Computed values

## Zn<sub>2</sub>GaO<sub>2</sub>N (No. 186)
HSE06 results
mean atomic volume: 12 Å³ per atom

## La3ZnSi3 (Imm2)
r²SCAN results
ρ<sub>calc</sub>: 5.48 g/cm3
energy relative to the most stable decomposition products: 17 meV/atom
cohesive energy per atom: 4.65 eV atom⁻¹
density of states at the Fermi level: 0.43 per eV per atom

## SrLaPt (No. 62), hydrogen interstitial defect (H<sub>i</sub>)
r²SCAN results
difference in total cell magnetic moment (with minus without one interstitial H atom): 0.00 Bohr magnetons

## SrPd<sub>2</sub>In (No. 194)
r2SCAN+rVV10 results
mean formation energy of a set of vacancies: 1.41 eV